{"compound": "Cu2GeHgSe2Te2", "space_group": "Fmm2, No. 42", "method": "DFT-LDA", "remark": "doubtful: it includes the strain energy of another functional's geometry", "ΔH_f [eV/atom]": -0.05}
{"compound": "Au3InSb2", "space_group": "I4/mmm, No. 139", "method": "HSE06 hybrid DFT", "remark": "doubtful: it includes the strain energy of another functional's geometry", "ΔH_f [eV/atom]": -0.05}